Calculations on Co on Mg's site in MgO [Fm-3m] (net spin 1 μB at charge +2 and 0 μB at charge +1) with HSE (remark: the spin is unsure; such barriers missed their lab check, and real ones can be far lower) yield a classical capture barrier from the configuration-coordinate curves (hole capture at charge +1) of 0.06 eV and a Marcus capture barrier (hole capture at charge +1) of 0.07 eV. With r²SCAN, we obtain for an interstitial W atom in monoclinic ZrO2 a distance from the W atom to its nearest neighbour, O (charge -1) of 2.08 Å and a distance from the W atom to its nearest neighbour, O (charge -2) of 2.10 Å. With r²SCAN+rVV10//rev-vdW-DF2, we obtain for the surface reaction CH3CH2OH_ads → CH3CH2O_ads + H_ads on Rh(111) with 9.9 × 10¹⁴ cm⁻² of preadsorbed F (1.01 nm² cell) (remark: not checked against measurements; the slab's lower magnetic state isn't used) a reaction energy (each species adsorbed separately) of 0.76 eV. Calculations on the recoil ejection of OH from the surface of rearranged form of hydroxylated hexagonal La2O3(0001), with OH (kick along the outward normal to the group OH as a whole, which has 2 O-La bonds to the surface and whose O lies 0.76 Å below the highest atom, 1.20 nm² cell at 0 K) with r²SCAN yield a mean length of its O-La bonds to the surface (before the kick) of 2.46 Å, a O-H bond length within the group (before the kick) of 0.96 Å, a total Bader charge of the group (before the kick) of -0.76 e, a Bader charge of the kicked O (before the kick) of -1.34 e and a mean Bader charge of the La bonded to it (before the kick) of 2.16 e. With HSE, we obtain for an interstitial Na atom in zeta-Nb2O5 (remark: a lower state may be missing; a less sure level; may be too deep; the host's gap is unsure; this method missed its lab check) a transition level below conduction band (+1/0) of 0.10 eV. With r²SCAN+rVV10, we obtain for charge-compensated La-doped tetragonal Hf0.25Zr0.75O2 (P42/nmc) with La on 6.25% of cation sites and vacancies on 1.56% of O sites (stress-free, one quasi-random Zr23Hf7La2O63 cell) (remark: not checked against measurements) a Hill bulk modulus of 171 GPa and a Hill shear modulus of 55 GPa. Calculations on tetragonal SrTiO3(001) in a reconstructed, hydroxylated SrO-terminated form with OH shared between two Sr and lattice OH, after adsorption of 0.8 HCl nm⁻² (1.21 nm² cell) with r²SCAN+rVV10 (remark: a rebuilt layer, which a real surface needn't reach) yield a shift of the vacuum level from the unmodified surface (against the potential deep in the slab) of 0.53 eV. With GGA-PBEsol, we obtain for SiC [F-43m, no. 216] (in tension along [210], other stresses relaxed) (remark: the same calculation in r2SCAN missed its lab check) an ideal tensile strength (first peak of the true stress) of 57.6 GPa. Calculations on an O atom (neighbours Ga at 1.82 Å (which has 4 O), Zn at 2.05 Å (4 O), Zn at 2.12 Å (5 O), In at 2.18 Å (5 O); 2.57 Å from the defect) at an O vacancy (charge 0; the missing O was bonded to 2 In and 1 Ga; nearest metals In at 1.7 Å, In at 1.8 Å, Ga at 2.4 Å, In at 3.0 Å and Ga at 3.4 Å) in amorphous In-Ga-Zn oxide (In:Ga:Zn = 3:2:1) with r²SCAN with a full core hole (remark: such values missed their lab check; a learned potential made the glass) yield a shift of the onset of the O K-edge absorption (relative to the same atom without the defect) of -0.35 eV and a shift of the centroid of the O K-edge absorption (relative to the same atom without the defect) of -0.17 eV. With LDA, we obtain for a bilayer of HfSSe (S-Hf-Se from the bottom) sliding from AbC AbC to AbC BcA stacking (sites lettered from the bottom, anions in capitals) (remark: not checked against measurements) a peak interlayer shear stress (out of AbC AbC stacking) of 611 MPa. Calculations on the reaction Si-O + HBr → Si-Br + H-O of one molecule with one Si-O bond in Si36O75H6 model of amorphous SiO2 with a 1:6 OH-to-Si ratio (at one 1.63 Å bond picked for a low transition state, with the attacked Si bonded to 4 O, and the leaving O to 2 Si at an angle of 136° to the bond) with r²SCAN+rVV10 (remark: not checked against measurements; the glass is a bond-switching model) yield an energy of the molecule beside the bond before it reacts (relative to the free gas and the empty glass) of -0.24 eV. Calculations on one N2 molecule in glassy WO3 (at one cell's bottleneck, centred 3.34 Å from the nearest atom of the undisturbed glass, closest contact N to O 3.12 Å) with r²SCAN+rVV10 (remark: a learned potential made the glass; its cells are open ones, with large voids; the gas only turns or shifts at the saddle; the barrier is only a lower bound for its path; a lower path may be missing) yield a length of the hop over the barrier of 0.3 Å, a largest net move of an atom of the glass in the hop over the barrier of 0.0 Å, a barrier of that single hop from its shallower side (at coarser settings) of 0.07 eV and a barrier of that single hop from its deeper side (at coarser settings) of 0.07 eV. Calculations on the reaction GeH4(g) + H* → GeH3* + H2(g) (exchange with a surface group; the molecule's Ge atom gives one of its own H atoms to the leaving group, and takes the surface's) at a surface Sn atom next to Ge on H-covered Ge(001)-2×1 (2.56 nm² cell) with RPBE//r²SCAN+rVV10 (remark: not checked against measurements) yield an adsorption energy before reaction (negative if bound) of 0.18 eV and a reaction energy (from the separated reactants to the separated products, at the best site found) of -0.40 eV. With RPBE on r²SCAN geometries, we obtain for a substitutional Pd impurity at the Ti site in Ti2AlC [P6_3/mmc, no. 194] (remark: not checked against measurements) a solution energy (against bulk Pd and bulk Ti) of 2.11 eV. With RPBE//rev-vdW-DF2, we obtain for the reaction N2H4* → NH2NH* + H* on Ru(0001) precovered with 2.9 CH2CHCH2 per nm² (1.02 nm² cell) (remark: not checked against measurements) a reaction energy (each species adsorbed separately) of -0.67 eV. Calculations on the reaction Ni(iPr-dad)2* → Ni(CH3CH(CH3)NCHCHNC(CH3)CH3)(iPr-dad)* + H* on Ni/Si-terminated NiSi(111) precovered with 3.9 CH3 per nm² (1.54 nm² cell, iPr-dad: 1,4-diisopropyl-1,4-diazabutadiene) with rev-vdW-DF2 (remark: this method missed its lab check on clean surfaces' barriers; it binds differently on the clean surface) yield an energy of the transition state less that on the clean surface, both relative to the gas of 1.10 eV.